Calculated properties

Formula; Space group; Case; Functional; Result
tetragonal AgPd14Hf; P4/mmm; -; r2SCAN-L; density of electronic states g(E) within roughly 0.4 eV on either side of the Fermi level 1.107 states/eV per atom
tetragonal Pt9Hf2Sb; P4/mmm; vanadium replacing hafnium, 1 of 4 replaced; r2SCAN+D3(BJ)-ATM; "density of electronic states g(E) within roughly 0.4 eV on either side of the Fermi level 0.437 states/eV per atom; spin polarisation in the vicinity of the Fermi level 17.98 %; total spin magnetic moment of the cell 2.119 μB; largest on-site spin moment 1.968 μB"
cubic InRhRuTi; F-43m; -; r2SCAN; density of electronic states g(E) within roughly 0.4 eV on either side of the Fermi level 0.233 states/eV per atom
rhombohedral NiSr2Ge; R3m; neutral nickel antisite on the germanium site (Ni_Ge), 28 atoms/cell; r2SCAN; density of electronic states g(E) within roughly 0.4 eV on either side of the Fermi level 0.837 states/eV per atom
tetragonal Ga4Pd3Ba; P4/mmm; neutral gallium vacancy (V_Ga), 32 atoms/cell; SOGGA; density of electronic states g(E) within roughly 0.4 eV on either side of the Fermi level 0.460 states/eV per atom
orthorhombic Sn2Ni; Pnma; -; HSE06; density of electronic states g(E) within roughly 0.4 eV on either side of the Fermi level 0.396 states/eV per atom
cubic CuAu3; Pm-3m; -; SCAN+rVV10; density of electronic states g(E) within roughly 0.4 eV on either side of the Fermi level 0.288 states/eV per atom
hexagonal Co4Rh; P-6m2; zinc replacing cobalt (Zn_Co) (site 4 of 5), Zn doping level: 12.5%; PBEsol; "density of electronic states g(E) within roughly 0.4 eV on either side of the Fermi level 1.034 states/eV per atom; spin polarisation in the vicinity of the Fermi level -24.75 %; total spin magnetic moment of the cell 12.27 μB; largest on-site spin moment 1.862 μB"
tetragonal GaAu4La2Si3; P-4m2; neutral lanthanum vacancy (V_La), 30 atoms/cell; r2SCAN; density of electronic states g(E) within roughly 0.4 eV on either side of the Fermi level 0.387 states/eV per atom
TaV2Rh3Ni6; C2/m; -; HSE06; "density of electronic states g(E) within roughly 0.4 eV on either side of the Fermi level 0.427 states/eV per atom; energy relative to the composition-weighted average of VRhNi2 and TaRhNi2 in their P4/mmm forms 10.21 meV/atom"
hexagonal Fe3Zr2Ge; P6_3/mmc; -; WC; "density of electronic states g(E) within roughly 0.4 eV on either side of the Fermi level 0.684 states/eV per atom; spin polarisation in the vicinity of the Fermi level -7.56 %; largest on-site spin moment 1.695 μB"
orthorhombic AlY4S3; Cmmm; gallium replacing aluminum (Ga_Al), 1 of 4 replaced; LDA; density of electronic states g(E) within roughly 0.4 eV on either side of the Fermi level 0.375 states/eV per atom
Sr2MgAg4Ga3; P-4m2; -; r2SCAN+D3(BJ)-ATM; density of electronic states g(E) within roughly 0.4 eV on either side of the Fermi level 0.484 states/eV per atom
WTaS2Se2; -; neutral selenium vacancy (V_Se) (next to 1 Ta and 2 W) in a sheet, 36 atoms/cell; LDA; density of electronic states g(E) within roughly 0.4 eV on either side of the Fermi level 0.414 states/eV per atom
tetragonal WTaGeSi3; P4mm; vanadium replacing tungsten, 1 of 4 replaced; PBEsol; density of electronic states g(E) within roughly 0.4 eV on either side of the Fermi level 0.266 states/eV per atom
rock-salt HfN; Fm-3m; Au substituting for Hf, 1 in 27; r2SCAN; density of electronic states g(E) within roughly 0.4 eV on either side of the Fermi level 0.259 states/eV per atom
tetragonal Al4NiPt3Sr2; P-4m2; neutral aluminum vacancy (V_Al) (site 2 of 3), 30 atoms/cell; PBEsol; density of electronic states g(E) within roughly 0.4 eV on either side of the Fermi level 0.509 states/eV per atom
trigonal Sn2In3Au4Sb; P3m1; neutral tin vacancy (V_Sn) (4-fold site), 30 atoms/cell; r2SCAN; density of electronic states g(E) within roughly 0.4 eV on either side of the Fermi level 0.368 states/eV per atom
trigonal Sn2Al3RhLa3; P31m; antimony replacing tin (Sb_Sn), 1 of 6 replaced; SOGGA; density of electronic states g(E) within roughly 0.4 eV on either side of the Fermi level 0.498 states/eV per atom
YRh4Ga2Al; R-3m; neutral Rh vacancy (14-fold site), 32-atom cell; r2SCAN+SOC; density of electronic states g(E) within roughly 0.4 eV on either side of the Fermi level 0.332 states/eV per atom
monoclinic AuSr6N; C2/m; sulfur replacing nitrogen (S_N), 1 of 4 replaced; r2SCAN+D4+SOC; density of electronic states g(E) within roughly 0.4 eV on either side of the Fermi level 0.744 states/eV per atom
rhombohedral Cu6Ag; R-3; platinum replacing silver (Pt_Ag), 1 of 4 replaced; rMS-RPBEl; density of electronic states g(E) within roughly 0.4 eV on either side of the Fermi level 0.317 states/eV per atom
Co3CuAl2; P4mm; neutral Cu vacancy, 24-atom cell; r2SCAN; "density of electronic states g(E) within roughly 0.4 eV on either side of the Fermi level 0.716 states/eV per atom; spin polarisation in the vicinity of the Fermi level -51.41 %; total spin magnetic moment of the cell 16.03 μB; largest on-site spin moment 1.656 μB"
trigonal Sn3TaS2Se6; P3m1; neutral selenium antisite on the tin site (Se_Sn) (site 3 of 3), 48 atoms/cell; HSE06+D3(BJ); density of electronic states g(E) within roughly 0.4 eV on either side of the Fermi level 0.164 states/eV per atom